DFT results

Q: What does rev-vdW-DF2 give for Ru(acac)3 on clean Cu(111) (coverage 0.67 per nm², intact) (remark: the same calculation in r2SCAN+rVV10 missed its lab check)?
A: The electronic adsorption energy ΔE_ads, exothermic negative is -0.81 eV.